Simulation summary

Cu5Y18KSi6S42 in No. 146 | r2SCANh | enthalpy of formation -1.79 eV/atom
La4Ir2Br (lanthanum iridium bromide) in No. 166 | r2SCAN+rVV10 | enthalpy of formation -1.03 eV/atom
LuIn24Al7N32 (lutetium indium aluminum nitride) in No. 1 | r2SCANh | enthalpy of formation -0.43 eV/atom
LiV2O4 (lithium vanadium oxide) in No. 227 | DFT (r2SCAN) | enthalpy of formation -2.61 eV/atom
K4TeO5 in P42/mnm | hybrid DFT (HSE06) | enthalpy of formation -1.43 eV/atom
Hf10Ti20N39F in Amm2, no spin | DFT (r2SCAN) | enthalpy of formation -1.82 eV/atom
τ-Sn2Ni21B6 | DFT (r2SCAN) | enthalpy of formation -0.26 eV/atom
CaSc2Te4 (calcium scandium telluride) in No. 166 | DFT (r2SCAN) | enthalpy of formation -1.52 eV/atom
Ca2Pd2Ge (calcium palladium germanide) in No. 43 | DFT (r2SCAN) | enthalpy of formation -0.82 eV/atom
barium copper tin selenide in No. 40 | r2SCAN+rVV10 | enthalpy of formation -0.87 eV/atom
CsNdZnTe3 (cesium neodymium zinc telluride) in No. 63 | DFT (r2SCAN) | enthalpy of formation -1.33 eV/atom
intermetallic NbGa3 in No. 221 | DFT (r2SCAN) | enthalpy of formation -0.12 eV/atom
Mg2ZnO3 in Cmc21 | DFT (r2SCAN) | enthalpy of formation -2.46 eV/atom
CuMnVO4 (copper manganese vanadium oxide) in No. 63 | DFT (r2SCAN) | enthalpy of formation -1.99 eV/atom
Lu16Cu15VO48 (lutetium copper vanadium oxide) in No. 1 | r2SCAN+U | enthalpy of formation -2.34 eV/atom
LiMnVO4 in Cmcm | DFT (r2SCAN) | enthalpy of formation -2.44 eV/atom